compound; case; theory; remark; result
TiN(111) with a complete O monolayer at the would-be N positions and 1/3 ML of H bound to O; "surface Ti atom (bonded to 6 N; 3.6 Å below the surface's top heavy atom; one of 12 alike)"; PBEsol ΔSCF on r²SCAN+rVV10 geometries; "its lab check passed, but had no case like this; an idealized termination"; Ti 2p3/2 core-level shift with respect to the substrate line -0.10 eV
clean C54-TiSi₂(001); "surface Ti atom (bonded to 8 Si, and to N of the adsorbate; level with the adsorbate-free surface's top heavy atom) beside intact adsorbed pyrrole, 0.64 nm⁻² coverage"; r²SCAN ΔSCF on r²SCAN+rVV10 geometries; "its lab check passed, but had no case like this; the thin slab distorts; the surface is metastable, as it has a lower form"; "Ti 2p3/2 core-level shift with respect to the substrate line 0.56 eV; initial-state part of BE(Ti 2p3/2) − BE(substrate Ti 2p3/2) 0.86 eV; Ti 2p3/2 core-level shift from the substrate line (final-state part only) -0.30 eV"